formula & space group & theory & remark & result & observed \\
\hline
Na2Li5Cu2Cl11 & P-1 & r²SCAN & the magnetic order is undecided & largest atomic moment 0.58 μB; magnetisation 0.06 T; lead of parallel spins over the best other order 0.0 meV per magnetic atom & - \\
CsAgC4Cl2 & P21/m, no. 11 & r2SCAN+rVV10 & - & formation energy -0.72 eV per atom & - \\
NaMn2O4 & Cmcm & r2SCAN+U & - & magnetic moment 0.00 μB per atom & - \\
K2CuAuO2 & Imm2, no. 44 & HSE06+D3 & - & calculated least direct gap 2.88 eV; density 5.20 g/cm³; energy above competing phases 33 meV/atom & - \\
Na2CoO3 & Cmc21, no. 36 & a study of an altermagnet's splitting in HSE06 (with r2SCAN's k-mesh correction) & from a coarse k-mesh & mean altermagnetic splitting in HSE06 0.029 eV & - \\
LiMgMoF6 & Cm, no. 8 & r2SCAN+U & - & largest atomic moment 1.62 μB; magnetisation 0.00 T; lead of parallel spins over the best other order -14.1 meV per magnetic atom & - \\
RbRhHg3 & P63/mmc, no. 194 & r2SCAN+rVV10 & - & density 10.28 g/cm³; energy above competing phases 88 meV/atom; cohesive energy 1.88 eV/atom; states at Fermi level 0.27 per eV per atom & - \\
Na3W4O13 & I4/mmm & r2SCAN+U & - & volume 12.1 Å³ per atom & - \\
Ca3N2 (calcium nitride) & P-3m1, no. 164 & DD-RSH-CAM & - & calculated band gap 3.23 eV & Ca3N2 (α, anti-bixbyite, Ia-3): band gap 1.55 eV \\
KI & Fd-3m & PBE & - & formation energy -1.07 eV per atom & KI (Fm-3m): formation enthalpy -327.9 kJ/mol (298 K) \\
V3BN & Cmcm, no. 63 & r²SCAN & - & magnetic moment 0.00 μB per atom & - \\
KNa3Sr2SnAs4 & P63cm, no. 185 & r2SCAN+rVV10 & - & volume 28.9 Å³ per atom & - \\
ZnGa2SiSb4 & P-42m, no. 111 & HSE06+D3 & - & formation energy -0.06 eV per atom & - \\
Mg8O7(OH)2 & C2/m, no. 12 & r2SCAN+rVV10 & - & bulk modulus 142 GPa & - \\
KBF4 & I-4 & PBE & - & calculated least direct gap 7.84 eV & - \\
Cs2CaZr2F12 & R-3m, no. 166 & r²SCAN & - & formation energy -3.88 eV per atom & - \\
Cs2PbMgF6 & Fm-3m, no. 225 & PBE & - & density 5.41 g/cm³; energy above competing phases 4 meV/atom; cohesive energy 4.15 eV/atom & - \\
CoNiSiP & P4/nmm, no. 129 & r²SCAN & - & magnetic moment 0.00 μB per atom & - \\
CdAl2SnN4 & Pc & r²SCAN & - & volume 12.7 Å³ per atom & - \\
V6RuSi & Pm-3, no. 200 & r²SCAN & - & bulk modulus 222 GPa & - \\
CuGaSi2P4 & I-42m, no. 121 & HSE06 & - & calculated least direct gap 1.25 eV & - \\
Cl4O3 & P-1 & r2SCAN+D4 & - & magnetic moment 0.00 μB per atom & - \\
rutile germanium dioxide & - & r2SCAN, from the elastic constants & - & longitudinal sound speed of a polycrystal 8.50 km/s; shear sound speed of a polycrystal 4.89 km/s; Debye temperature from the elastic constants 755 K & longitudinal speed of sound 8.56 km/s (rutile, 298 K), transverse speed of sound 4.85 km/s (rutile, polycrystal), Debye temperature 870 K (tetragonal) \\
CdP8Te & P2, no. 3 & r2SCAN+rVV10 & - & formation energy -0.07 eV per atom & - \\